Simulation summary

Cl-doped Σ3 (111)[1-10] coherent twin grain boundary of fcc Rh, areal solute density 1.33 atoms/nm² / DFT-r2SCAN (remark: this method missed its lab check) / most negative segregation energy among the sites, from the most stable site in bulk Rh (negative = attractive) -0.12 eV
amorphous SiO2 with 4.1 OH/nm², reaction O-H* + O-Ni(acac)* → (O)2Ni* + Hacac (later ligand exchange; following O-H* + Ni(acac)2 → O-Ni(acac)* + Hacac; the grafted Ni is bonded to one O, one OH and one Si of the surface), surface supercell of 1.45 nm² / r2SCAN+rVV10 (remark: this method missed its lab check on barriers; a second program differs on some of this step's energies; a spin crossing wasn't calculated; a structure isn't fully relaxed; one patch of a glass that a learned potential made) / activation energy barrier (Ea) 0.84 eV / Ea,rev (from adsorbed products) 0.05 eV
SiH3CH3* → SiH2CH3* + H* on a NiSi(111) slab (Ni/Si-terminated) with a preadsorbed EtCp coverage of 1.9 nm⁻², A = 1.54 nm² / harmonic transition-state theory on RPBE//rev-vdW-DF2 (remark: no saddle was found on the path) / log10 kb (s⁻¹ per site, unit coverages) at 300 °C 1.4
α-Al2O3, Al-site Ag (Ag(Al)), net magnetization 1 μB (q = +1), 2 μB (q = 0) / HISS (remark: from an extrapolated curve; such barriers missed their lab check, and real ones can be far lower) / classical hole trapping barrier from configuration-coordinate potential energy curves, defect charge 0 before capture 0.08 eV
cobalt interstitial in amorphous GeO2, net charge +2, Fermi energy at midgap, cell average over ground-state sites / r2SCAN+rVV10 on r2SCAN geometries (remark: not checked against measurements; a learned potential made the glass) / solution energy relative to bulk Co 0.13 eV / incorporation energy relative to an isolated Co atom -4.77 eV
amorphous In-Ga-Zn-O (In:Ga:Zn = 2:3:1), H atom (of a hydroxyl; nearest O at 0.984 and 1.78 Å; its O has Zn at 1.99 Å (which has 5 O), In at 2.12 Å (5 O)) at interstitial H (charge -1; as a hydroxyl; nearest metals Zn at 2.4 Å, Ga at 2.6 Å, In at 2.7 Å, In at 2.8 Å and Ga at 3.0 Å) / LAK on r2SCAN geometries (remark: such values missed their lab check, which had only other elements; a learned potential made the glass; it may ionize in a larger cell; metals trap two of the electrons, and in HSE06 such forms are almost never as stable as charge +1) / ²H NMR quadrupolar coupling parameter C_Q 0.232 MHz / ηQ 0.07
defect complex of an oxygen vacancy and an added sulfur atom near the a-Al2O3/a-InGaZnO4 heterointerface, 0.4 Å deep in a-Al2O3, measured from interface 2 / DFT-HSE06 (remark: one site in one model; includes a wider rearrangement of the stack; a lower state of another sort isn't counted; an unsure charge correction; a lower structure may be missing; the defect moves or rebonds away from this site; its depth differs with its charge; not checked against measurements) / passivation energy ΔE_pass relative to solid orthorhombic S8 (negative = exothermic), EF at midgap of amorphous InGaZnO4 -0.72 eV / passivation energy by reaction with H2S and release of H2, negative if exothermic, Fermi level at midgap of amorphous InGaZnO4 -0.29 eV
outward diffusion of O at the Al/Co-terminated CoAl(110) surface, the most weakly bound atom of an adsorbed layer of 4.4 O atoms/nm² (3 per cell), with the others left on the surface, from its most stable site 2.15 to 4.3 Å deep to that up to 2.15 Å deep / r2SCAN+rVV10 on rescaled rev-vdW-DF2 geometries (remark: not checked against measurements; the slab may have a lower magnetic state; magnetic, but relaxed without spin; not the effective barrier, as the route passes a lower minimum that would trap the atom) / transition-state energy relative to the initial state, excluding zero-point energy 0.03 eV
amorphous In-Ga-Zn-O (In:Ga:Zn = 1:2:1), O atom (bonded to 2 Ga and 1 Zn; 2.67 Å from the defect) at an O vacancy (charge +2; the missing O was bonded to 2 Ga and 1 Zn; nearest metals Ga at 2.5 Å, Zn at 2.7 Å, Ga at 2.7 Å, Ga at 2.9 Å and Ga at 3.1 Å) / DFT-r2SCAN (remark: such values missed their lab check; a learned potential made the glass) / ¹⁷O C_Q 5.80 MHz / ηQ 0.30
monoclinic (P21/c) Hf0.25Zr0.75O2 with Sc on 12.5% of the cation sites and compensating vacancies on 3.12% of the O sites, stress-free, one quasi-random Zr21Hf7Sc4O62 cell / r2SCAN+rVV10 / lattice parameter β of the monoclinic cell 99.3 ° / unit-cell volume per cation site 34.80 Å³
BP:Be (F-43m, N_Be = 6.7×10²⁰ cm⁻³, 1.56% of B sites), neutral dopants in a periodic supercell, undoped r2SCAN lattice parameters, without SOC / TASK on r2SCAN geometries (remark: the same calculation in HSE06 missed its lab check) / m*h,opt 0.365 m₀ / unscreened plasma frequency 1.59 eV
clean W(110) surface, C atom (bonded to H, N and 2 C; one of 2 alike) of intact adsorbed SiH3(NiPr2), surface coverage 0.88 nm⁻² / RPBE ΔSCF on r2SCAN+rVV10 geometries (remark: its lab check passed, but had no case like this; partly dissociated, with a bond stretched by over 18%; at best metastable, as a reacted form is lower; the hole is probably overscreened in this small cell; a charge-transfer final state, so the main line may lie higher) / binding energy of the C 1s photoemission line (zero at the Fermi level, calibrated using one measured line) 285.79 eV
a-Ga-Zn-O (Ga:Zn = 1:5) containing an O_i defect, mean across sites / DD-PBE0 (remark: a learned potential made the glass; not checked against measurements; it may sooner change its charge at most sites; a lower hop is often missed) / lowest single-hop barrier (charge 0, the O-O bond passes to another pair of O) 1.60 eV
H transfer to the surface (SiH2I2* → SiHI2* + H*) on the Si-terminated NiSi2(111) slab with a preadsorbed Cl layer of 8.7 atoms nm⁻², A = 1.15 nm² / RPBE//rev-vdW-DF2 (remark: the surface itself rearranges; an adsorbed state may be short-lived; the layer rearranges into a higher form than its reference, and a lower one may exist) / reverse Ea relative to isolated adsorbed products 1.33 eV
non-centrosymmetric orthorhombic Pca21 ZrO2 co-substituted with N on 1.56% of the anion positions and Cl on 1.56% of the anion positions, stress-free Zr32O62NCl supercell, uniform polarization switching through the Pbcm phase, oxygen passing through the cation planes / r2SCAN+rVV10 (remark: not checked against measurements) / polarization reversal barrier 117.8 meV per formula unit / reaction energy of polarization switching, E_final − E_initial, without dopant rearrangement 4.2 meV per formula unit / ferroelectric polarization Ps along c, half of the total reversal 2P_s 64.3 μC/cm2
wurtzite AlN (P6_3mc, no. 186), Al-site Cr (Cr(Al)), orientation-averaged, defect charge -1, spin moment 4 μB, neglecting scattering by free electrons and holes / r2SCAN + T-matrix and Boltzmann transport (remark: this method missed its lab check on dopants that give free carriers; the defect's scattering is probably a little low; leaves out scattering by the defect's spin or reorientation) / phononic thermal conductivity at 300 K with 1 × 10¹⁷ defects per cubic centimeter 342 W/(m·K) / κL at 300 K with 1 × 10¹⁸ defects/cm³ 329 W/(m·K) / phononic thermal conductivity at 300 K with 1 × 10¹⁹ defects per cubic centimetre 269 W/(m·K) / κ_latt(300 K) at a defect concentration of 1×10²⁰ cm⁻³ 136 W/(m·K) / lattice thermal conductivity (LTC) with 1 × 10^21 defects/cm^3 at T = 300 K 41.7 W/(m·K)
MFM capacitor at V = 0 (film: Pca21 HfO2 (111), both electrodes: Ru (0001)), 6 cation planes thick, hcp Ru strained to fit the film, abrupt single-domain model, polarization counted from cubic fluorite, polarized from bottom to top, with one O vacancy just under cation plane 6 from the bottom (by its place in the cubic fluorite), on a site that is fourfold in the bulk, one per 45 Å², neutral cell / r2SCAN+rVV10 (remark: not checked against measurements; the vacancy moved to another sort of site, and these values are for that one) / uncorrected vacancy formation energy referenced to O2 at 0 K 4.31 eV / number of electrons donated by the defect to the bottom electrode's own atoms (Bader analysis) 0.01 / Bader electron transfer from the defect to the top electrode atoms 0.83
beta-Ga2O3, Ti–Ge complex (Ti(Ga)–Ge(Ga)), charge +1, spin 1/2, on the Ga site with 4 O at a mean 1.84 Å and the Ga site with 6 O at a mean 2.00 Å, about C1 symmetry, nucleus: Ti with 6 O at 1.96 to 2.13 Å, part of the defect and with the most spin / DFT-HSE06 (remark: transition-metal guests' couplings missed their lab check; much of the isotropic part may be the PAW potential's error; the orbital term is left out, and may be large) / A_iso(⁴⁷Ti) 43.3 MHz
Ga dangling bond (backed by three N) with Si in place of the Ga near the interface of SiO2 on GaN(1-100), within GaN, 0.6 Å from interface no. 1 / DFT-HSE06 (remark: one site in one model) / net magnetic moment (spin only) in charge state +2 0.00 Bohr magnetons / distance from the Si atom to its nearest bonded neighbor, N, in the +2 charge state 1.680 angstrom / IAO-based partial atomic charge on Si at total charge +2 1.50 e
gas-phase dissociation CrO2H(NMe2) → CrO2(NMe2) + H / CCSD(T)//ωB97X-D3(BJ) (remark: not checked against measurements; some of this molecule's thresholds have a large triples correction; spin-contaminated) / BDE at 0 K 2.70 eV
4-layer GaSe with AbbA BccB CbbC BaaB stacking, stacking order: bottom → top, anions: uppercase / HSE06-D3(BJ) on r2SCAN+rVV10 geometries (remark: not checked against measurements) / ΔV (top vacuum − bottom vacuum) -30.5 mV / out-of-plane 2D polarisation (positive upwards) -0.270 pC/m
polar Pca2₁ ZrO2 containing Lu on 6.25% of cation sites together with compensating O-site vacancies on 1.56% of O sites, epitaxially strained to the (001) plane of the polar phase at 0% biaxial strain, in its own lowest-energy orientation, single Zr30Lu2O63 SQS / DFT-PBEsol (remark: not checked against measurements) / energy relative to the polar orthorhombic Pca2_1 film 0.0 meV per formula unit
a bilayer of α-In2Se3-type In2Te3 (fourfold side down) midway between AbBcA BcCaB and AbBcA CaAbC stacking, sites lettered from the bottom, anions in capitals / HSE06-D3(BJ) on r2SCAN+rVV10 geometries (remark: not checked against measurements; a layer's own planes slip at some shifts, so it may keep its form only by symmetry; sensitive to the layer spacing, which this method didn't relax) / energy above the AbBcA BcCaB stacking 56.70 meV per unit cell
zinc-blende ZnS(110), with one H2S for each top Zn, a third of them split into SH and H, band of the S-H stretch of hydrogen-bonded SH2 bonded to Zn (the lower in wavenumber of 2 such; one mode per cell) at the reacting site after the step S-H* + SiMe3(NMe2) → S-SiMe3* + HNMe2, 1.2 nm² cell / r2SCAN+rVV10 (remark: the product may have lower forms) / mean bond distance of the stretching bonds 1.417 angstrom / longitudinal Cartesian force constant between the bonded atoms 12.8 eV/Å² / H···S H-bond distance 2.11 angstrom
Al(CH3)3/I-covered γ-TiAl(110) (Al-terminated, 6.6 I/nm²), A = 1.37 nm² / r2SCAN+rVV10//rev-vdW-DF2 (remark: may include a further rebuilding of the surface; the slab's lower magnetic state isn't used; a rough estimate, and no saddle) / penetration barrier through the adlayer, relative to the gas-phase molecule 1.61 eV
β-Si3N4(0001) with NH2 and NH coverages of 6.0 and 6.0 nm⁻², gain peak (mostly the twist of NH2 bonded to two Si) in the infrared difference spectrum (after less before, reacting groups only, field normal to the surface, 20 cm-1 line width) of the step N-MoF5* + N2H4 → N-MoF4(NHNH2)* + HF (earlier: MoF6 binds at N-H and loses F as HF; one surface proton had also moved), simulation cell of 1.5 nm² / r2SCAN+rVV10 (remark: such values missed their lab check in r2SCAN+rVV10; the product may have lower forms) / harmonic vibrational frequency 1132 1/cm
zinc interstitial in amorphous Ta50N32O18, relaxed from the largest voids, site-averaged / DFT-r2SCAN (remark: a learned potential made the glass) / net Bader charge on Zn in the relaxed resting position 0.62 e / atomic volume of Zn at its relaxed site from Bader analysis 12.5 Å³ / Zn magnetic moment at the energy minimum 0 Bohr magnetons / dNN of Zn at its relaxed site 1.99 angstrom
Al2O3-on-Al0.25Ga0.75N heterostructure with (0001) substrate orientation, O atom (bonded to 2 Al at 1.82 to 1.83 Å and 1 Ga at 1.95 Å; 2.5 Å from the defect's centre; 1.0 Å into the amorphous Al2O3 from the interface at the Ga face (0001) of Al0.25Ga0.75N) at an O vacancy (charge +1; spin moment 1 μB; 3.0 Å into the amorphous Al2O3 from the interface at the Ga face (0001) of Al0.25Ga0.75N) in a stack / r2SCAN ΔSCF on HSE06 geometries (remark: atoms' shifts narrowly missed their lab check; one small model of the interface; the glass has partly ordered; the mean of any spin-split line) / O 1s core-level shift with respect to the mean binding energy in the interior of a-Al2O3 without the defect -0.15 eV
Si3N4 on the polar faces of Al0.25Ga0.75N, N atom (bonded to 2 Si at 1.74 to 1.75 Å and 1 Al at 1.90 Å; 0.0 Å from the defect's centre; 1.1 Å into the amorphous Si3N4 from the interface at the metal face (0001) of Al0.25Ga0.75N) at an N dangling bond (backed by two Si and one Al) (charge -1; 1.1 Å into the amorphous Si3N4 from the interface at the metal face (0001) of Al0.25Ga0.75N) in a stack / DFT-HSE06 (remark: one small model of the interface) / ground-state N partial charge from intrinsic atomic orbitals -1.10 e
gaseous Mo(OMe)4, name: tetramethoxomolybdenum / G0W0@ωB97X-D3(BJ)//ωB97X-D3(BJ) (remark: not checked against measurements; a ground state's spin is unsure) / ionization energy of occupied level 7, counted from the highest, degenerate levels grouped 14.6 eV / ionization energy of occupied level 8, counted from the highest, degenerate levels grouped 15.1 eV / ionization energy of occupied level 9, counted from the highest, degenerate levels grouped 15.2 eV / ionization energy of occupied level 10, counted from the highest, degenerate levels grouped 15.5 eV / ionization energy of occupied level 11, counted from the highest, degenerate levels grouped 15.5 eV / ionization energy of occupied level 12, counted from the highest, degenerate levels grouped 15.8 eV
SiH2I2 on Si-terminated tetragonal MoSi2(112) with 4.0 N(CH3)2 nm⁻² preadsorbed, A = 1.24 nm² / rev-vdW-DF2 / length of the I–Si bond in the adsorbed state 2.46 angstrom / length of the Si–H bond in the adsorbed state 1.49 angstrom
ZnMgO2 (Pmc2_1, no. 26), O-site Cl (Cl(O)), ordered alloy structure, 2a position with a local environment of 2 Mg and 2 Zn, site–neighbour distances averaging 1.98 Å / r2SCAN with HSE06 band edges (remark: a further charge may be stable; this method missed its lab check) / most positive stable charge state 1 e / minimum stable charge q_min 0.00 e